Computed values

| compound | symmetry | functional | double refraction | refractive index |
|---|---|---|---|---|
| ZnLiNaTe2 | P3m1 | r2SCAN, of the electrons alone, at long wavelengths | 0.143 | 2.459 |
| Sr4PtSe3 | Pm-3m | r2SCAN, of the electrons alone, at long wavelengths | 0.000 | 2.389 |
| TlI3 | C2/m | r2SCAN, of the electrons alone, at long wavelengths | 2.580 | 3.164 |
| demicheleite-(I) (BiSI) | - | r2SCAN, of the electrons alone | 0.649 | 2.948 |
| PbAl2I2Br6 | C2/m | r2SCAN, of the electrons alone, at long wavelengths | 0.188 | 1.867 |
| BeBF5 | P21 | r2SCAN, of the electrons alone, at long wavelengths | 0.010 | 1.347 |
| Na2CuSbBr6 | R3 | r2SCAN, of the electrons alone, at long wavelengths | 0.123 | 2.017 |
| Mg2PbP2 | P-3m1 | r2SCAN, of the electrons alone, at long wavelengths | 0.099 | 3.598 |
| SbSeI | Pmn21 | r2SCAN, of the electrons alone | 2.452 | 3.897 |
| ThOS | P4/nmm | r2SCAN, of the electrons alone | 0.081 | 2.591 |
| SnCdTl2Te4 | I-42m | r2SCAN, of the electrons alone, at long wavelengths | 0.161 | 3.430 |
| KAuSe | Cmme | r2SCAN, of the electrons alone, at long wavelengths | 0.727 | 2.134 |
| LiCaLaSe3 | Imm2 | r2SCAN, of the electrons alone, at long wavelengths | 0.065 | 2.387 |
| ThNF | P4/nmm | HSE06, of the electrons alone, at long wavelengths | 0.326 | 2.139 |
| TlBF4 | I41/amd | HSE06, of the electrons alone, at long wavelengths | 0.005 | 1.473 |
| YSI | Pmmn | r2SCAN, of the electrons alone | 0.221 | 2.101 |